With LAK on r2SCAN geometries, we obtain for an In atom (bonded to 5 O at 2.08 to 2.18 Å) in a-InGaO (In:Ga = 2:1) (non-defective cell, melt-quench realization 3) (remark: such values missed their lab check, which had only other elements; a learned potential made the glass) a quadrupole coupling C_Q of ¹¹⁵In of 225 MHz.